Simulation summary

According to r²SCAN+rVV10, the reaction Al(CH3COO)* + 2 F* → Al vacancy + AlF2(CH3COO)(g) at a top Al atom (originally bonded to 3 O and 3 F) on fluorinated α-Al2O3(0001), with 15.3 F per nm² (1.37 nm² cell) (remark: not checked against measurements) has an energy cost of releasing the etch product from the surface into the gas phase of 3.67 eV.
At the r²SCAN+rVV10 level, the reaction Hf(PMe3)* + 4 F* → Hf vacancy + HfF4(PMe3)(g) at a top Hf atom (originally bonded to 5 F and 1 O) on amorphous HfO₂ with 6.7 F/nm² (A = 1.19 nm² per surface cell) (remark: not checked against measurements; a state may be metastable; one patch of a glass that a learned potential made; the surface is metastable, as it has a lower form) shows an energy cost of releasing the etch product from the surface into the gas phase of 4.70 eV.
According to HSE06-D3(BJ)//r²SCAN+rVV10, the reaction MgH* + Cl* → Mg vacancy + MgHCl(g) at a top Mg atom (originally bonded to 5 Cl) on MgCl2(10-14) (1.56 nm² cell) (remark: not checked against measurements) has an energy cost of releasing the etch product from the surface into the gas phase of 3.04 eV.
At the HSE06-D3(BJ)//r²SCAN+rVV10 level, the reaction Zr(Me2amd)3* + F* → ZrF(Me2amd)3(g) (Me2amd = N,N'-dimethylacetamidinate) at the added Zr atom (originally bonded to 6 F) on β-ZrF4(100) with one added ZrF4 unit (1.54 nm² cell) (remark: not checked against measurements; a state may be metastable) shows an energy cost of releasing the etch product from the surface into the gas phase of 2.59 eV.
At the r²SCAN+rVV10 level, the reaction Al(Me2amd)* + 2 F* → Al vacancy + AlF2(Me2amd)(g) (Me2amd = N,N'-dimethylacetamidinate) at a top Al atom (originally bonded to 4 F and 2 O) on a-AlOF (after surface restructuring, in a cell of 1.39 nm²) (remark: not checked against measurements; one site of one small amorphous model) shows an energy cost of releasing the etch product from the surface into the gas phase of 5.56 eV.
According to r²SCAN+rVV10, the reaction Sc(NMe2)2* + F* → Sc vacancy + ScF(NMe2)2(g) at a top Sc atom (originally bonded to 5 F) on ScF3(100) at its fivefold site (1.62 nm² cell) (remark: not checked against measurements; a state may be metastable; the vacancy's form may be peculiar to r2SCAN+rVV10) has an energy cost of releasing the etch product from the surface into the gas phase of 5.39 eV.
At the rev-vdW-DF2//r²SCAN+rVV10 level, the reaction Al(C2H5)3* → Al vacancy + Al(C2H5)3(g) at a top Al atom (originally bonded to 5 F) on a-AlF₃ (A = 1.39 nm² per surface cell) (remark: not checked against measurements; a state may be metastable; one site of one small amorphous model) shows an energy cost of releasing the etch product from the surface into the gas phase of 1.79 eV.
According to r²SCAN+rVV10, the reaction Zr(OCH3)4* → Zr vacancy + Zr(OCH3)4(g) at a top Zr atom (originally bonded to already come out onto the surface, 6.4 Å from its site, and has 6 F) on fluorinated monoclinic ZrO2(-111), with 18.0 F per nm² (in a rebuilt form of the surface, 1.33 nm² cell) (remark: not checked against measurements; includes a rearrangement of the surface; the surface has many rebuilt forms, and lower ones may exist; the surface is metastable, as it has a lower form) has an energy cost of releasing the etch product from the surface into the gas phase of 3.86 eV.
According to rev-vdW-DF2//r²SCAN+rVV10, the reaction Zn(C2H5)* + F* → Zn vacancy + ZnF(C2H5)(g) at a top Zn atom (originally bonded to 4 F and 1 O) on fluorinated wurtzite ZnO(10-10) with 11.9 F/nm² (A = 1.34 nm² per surface cell) (remark: not checked against measurements; the surface is metastable, as it has a lower form) has an energy cost of releasing the etch product from the surface into the gas phase of 1.38 eV.
At the RPBE//r²SCAN+rVV10 level, the reaction Ga(OCH3)2* + F* → Ga vacancy + GaF(OCH3)2(g) at a top Ga atom (originally bonded to 5 F) on (01-12) GaF₃ at the fivefold site (A = 2.01 nm² per surface cell) (remark: not checked against measurements; a state may be metastable) shows an energy cost of releasing the etch product from the surface into the gas phase of 2.05 eV.
According to RPBE//r²SCAN+rVV10, the reaction Zr(CH3)3* + F* → ZrF(CH3)3(g) at the added Zr atom (originally bonded to 6 F) on β-ZrF4(100) with one added ZrF4 unit (1.54 nm² cell) (remark: not checked against measurements) has an energy cost of releasing the etch product from the surface into the gas phase of 0.16 eV.
At the rev-vdW-DF2//r²SCAN+rVV10 level, the reaction Ni(N2H4)2* + 2 Cl* → Ni vacancy + NiCl2(N2H4)2(g) at a top Ni atom (originally bonded to 5 Cl) on NiCl₂ (10-14) (A = 1.44 nm² per surface cell) (remark: not checked against measurements; another spin state is close in energy) shows an energy cost of releasing the etch product from the surface into the gas phase of 2.60 eV.
At the r²SCAN+rVV10 level, the reaction InCl3(NMe3)2* + 3 H* (on O) → In vacancy holding 3 H + InCl3(NMe3)2(g) at a top In atom (originally bonded to 5 O) on bare bixbyite In2O3(111) (1.78 nm² cell) (remark: not checked against measurements; a state may be metastable) shows an energy cost of releasing the etch product from the surface into the gas phase of 1.62 eV.
At the RPBE//r²SCAN+rVV10 level, the reaction Ga(CH3)2* + F* → Ga vacancy + GaF(CH3)2(g) at a top Ga atom (originally bonded to 3 F and 2 O) on (010) surface of fluorinated β-Ga₂O₃, 11.6 F atoms/nm² (A = 1.37 nm² per surface cell) (remark: not checked against measurements; a state may be metastable; the surface is metastable, as it has a lower form) shows an energy cost of releasing the etch product from the surface into the gas phase of 2.05 eV.
According to rev-vdW-DF2//r²SCAN+rVV10, the reaction Hf(acac)3* + F* → Hf vacancy + HfF(acac)3(g) at a top Hf atom (originally bonded to 6 F) on amorphous HfF4 (1.39 nm² cell) (remark: not checked against measurements; a state may be metastable; crowded by its periodic images; includes a rearrangement of the surface; one site of one small amorphous model) has an energy cost of releasing the etch product from the surface into the gas phase of 2.57 eV.
According to RPBE//r²SCAN+rVV10, the reaction Mo(HCOO)3* → Mo(HCOO)3(g) at the added Mo atom (originally bonded to 4 Mo) on Mo(110) surface with an adatom (A = 1.75 nm² per surface cell) (remark: not checked against measurements; a state may be metastable) has an energy cost of releasing the etch product from the surface into the gas phase of 3.64 eV.